Compound	Symmetry	System	Functional	IP [eV]
NaCrF6	P-1	(101) surface	r²SCAN+U+rVV10	8.67